| Formula | Space group | Functional | Result |
|---|---|---|---|
| CoPd2O4 | Imma | r2SCAN+U | ρ 6.79 g/cc; decomposition energy (negative if stable) 129 meV atom⁻¹; electronic DOS g(EF) 0.03 per eV per atom |
| As₄OS₃·H₂O | P1 | r2SCAN+D4 | ρ 3.26 g/cc; decomposition energy (negative if stable) 45 meV atom⁻¹ |
| (H₃O)Cl₃ | R3m | r2SCAN+rVV10 | ρ 1.36 g/cc; decomposition energy (negative if stable) 47 meV atom⁻¹; E_coh 2.67 eV atom⁻¹ |
| MoReFeB₂ | Cmmm | DFT-PBE | ρ 11.57 g/cc; decomposition energy (negative if stable) 41 meV atom⁻¹; E_coh 6.66 eV atom⁻¹; electronic DOS g(EF) 0.67 per eV per atom |